Relaxed structures from a DFT study of W substituting for Al at the coincidence interface of NiAl(110) with Ru(0001)

They can include metastable forms and reference structures, such as a clean host or a free molecule. Learned potentials proposed many of the starting structures, and made any amorphous part.

A slab (Al55Ni56Ru60W), relaxed in r2SCAN with the first 31 atoms held:
172
Lattice="0 8.0993 0 -11.4542 -4.0497 0 0 0 33.82" pbc="T T F"
Ru -9.828 -2.691 12.832
Ru -7.493 -1.33 12.831
Ru -9.79 0.003 12.825
Ru -7.493 1.337 12.831
Ru -2.93 1.274 12.824
Ru -9.828 2.698 12.832
Ru -0.677 2.729 12.812
Ru -5.188 2.769 12.822
Ru -7.566 4.053 12.847
Ru -5.188 5.337 12.822
Ru -0.677 5.376 12.812
Ru -2.93 6.832 12.824
Ru -5.289 0.003 12.898
Ru -0.582 0.003 12.871
Ru -2.924 4.053 12.949
Al -11.429 -2.158 15.034
Al -8.602 -2.04 15.035
Al -5.777 -1.868 15.041
Al -5.777 1.874 15.041
Al -8.602 2.047 15.035
Al -11.429 2.165 15.034
Al -2.874 2.255 15.046
Al -2.874 5.851 15.046
Ni -7.287 0.003 15.085
Ni -4.118 0.003 15.106
Ni -1.669 0.003 15.1
Ni -9.928 4.053 15.083
Ni -4.55 4.053 15.07
Ni -1.196 4.053 15.053
Ni -7.091 4.053 15.24
Ni -10.062 0.003 15.262
W -2.118 5.408 4.729
Ru -1.341 3.964 6.374
Ru -3.768 5.407 6.376
Ru -1.335 6.838 6.386
Ru -8.242 -2.7 6.512
Ru -10.536 -1.349 6.52
Ru -5.967 -1.349 6.512
Ru -8.262 0.008 6.508
Ru -3.684 0.029 6.496
Ru -10.518 1.351 6.489
Ru -5.962 1.354 6.512
Ru -1.389 1.352 6.519
Ru -8.263 2.702 6.508
Ru -3.683 2.674 6.494
Ru -5.967 4.046 6.516
Ru -10.532 4.057 6.512
Ru -9.787 -2.692 8.586
Ru -7.507 -1.344 8.59
Ru -9.8 0.003 8.562
Ru -5.218 -0.004 8.566
Ru -0.625 0.019 8.641
Ru -7.508 1.353 8.588
Ru -2.918 1.353 8.566
Ru -9.803 2.701 8.573
Ru -5.213 2.709 8.579
Ru -0.626 2.684 8.636
Ru -7.507 4.046 8.571
Ru -2.927 4.06 8.602
Ru -5.235 5.396 8.642
Ru -0.637 5.402 8.597
Ru -2.921 6.746 8.595
Ru -8.265 -2.7 10.735
Ru -5.97 -1.341 10.738
Ru -8.266 0.004 10.728
Ru -3.708 0.003 10.69
Ru -10.562 1.344 10.739
Ru -5.964 1.353 10.72
Ru -8.271 2.705 10.73
Ru -3.676 2.701 10.734
Ru -5.997 4.046 10.749
Ru -10.536 4.05 10.713
Ru -1.403 4.052 10.68
Ru -3.675 5.404 10.732
Ru -1.392 6.758 10.734
Ru -10.554 -1.335 10.753
Ru -1.399 1.344 10.757
Ni -10.041 -2.044 17.09
Ni -7.16 -2.002 17.094
Al -8.602 0.003 17.135
Al -5.716 0.003 17.074
Al -0.038 0.003 17.056
Ni -7.161 2.009 17.098
Ni -4.301 2.038 17.064
Ni -1.448 2.039 17.06
Ni -10.04 2.052 17.094
Al -8.591 4.054 17.118
Al -2.873 4.053 17.075
Ni -4.299 6.068 17.069
Ni -1.449 6.068 17.063
Al -2.878 0.004 17.158
Al -5.722 4.053 17.171
Al -0.025 4.055 17.156
Al -8.604 -2.021 19.126
Al -5.729 -2.019 19.128
Ni -10.039 0.006 19.14
Ni -7.158 0.003 19.112
Ni -4.309 0.005 19.132
Ni -1.434 0.003 19.123
Al -8.605 2.029 19.133
Al -5.731 2.027 19.128
Al -2.87 2.03 19.12
Al -0.018 2.025 19.12
Ni -10.046 4.053 19.101
Ni -7.172 4.055 19.142
Ni -4.286 4.053 19.136
Ni -1.454 4.056 19.134
Al -2.87 6.078 19.126
Al -0.017 6.082 19.127
Ni -10.039 -2.018 21.149
Ni -7.173 -2.024 21.147
Al -8.602 0.005 21.151
Al -5.739 0.004 21.151
Al -2.867 0.003 21.151
Al -0.007 0.002 21.151
Ni -10.038 2.025 21.168
Ni -7.175 2.031 21.157
Ni -4.299 2.029 21.15
Ni -1.437 2.027 21.154
Al -8.614 4.052 21.15
Al -5.734 4.054 21.152
Al -2.866 4.055 21.162
Al -0.013 4.054 21.158
Ni -4.297 6.079 21.161
Ni -1.438 6.079 21.17
Al -8.603 -2.021 23.158
Al -5.74 -2.022 23.163
Ni -10.045 0.007 23.198
Ni -7.174 0.006 23.18
Ni -4.3 0 23.179
Ni -1.427 0 23.194
Al -8.618 2.028 23.188
Al -5.735 2.028 23.163
Al -2.871 2.028 23.162
Al -0.009 2.028 23.177
Ni -10.046 4.049 23.195
Ni -7.176 4.05 23.18
Ni -4.3 4.056 23.183
Ni -1.427 4.056 23.201
Al -2.856 6.078 23.191
Al -0.009 6.078 23.203
Ni -10.026 -2.021 25.156
Ni -7.174 -2.022 25.17
Al -8.594 0.004 25.188
Al -5.737 0.003 25.191
Al -2.879 0.002 25.187
Ni -10.049 2.027 25.239
Ni -7.16 2.029 25.168
Ni -4.301 2.027 25.171
Ni -1.447 2.028 25.157
Al -8.594 4.052 25.187
Al -5.738 4.053 25.192
Al -2.88 4.053 25.19
Ni -4.314 6.077 25.169
Ni -1.424 6.077 25.24
Al -0.009 4.063 25.259
Al -0.009 8.092 25.256
Ni -9.934 -0.029 27.102
Ni -7.156 0.004 27.109
Ni -4.318 0.002 27.108
Ni -1.538 0.034 27.101
Ni -1.54 4.021 27.102
Ni -9.933 4.084 27.099
Ni -7.156 4.052 27.11
Ni -4.32 4.052 27.111
Al -8.589 -2.022 27.307
Al -5.741 -2.021 27.293
Al -8.581 2.028 27.286
Al -5.734 2.027 27.294
Al -2.885 2.026 27.306
Al -0.009 2.027 27.257
Al -2.893 6.078 27.286
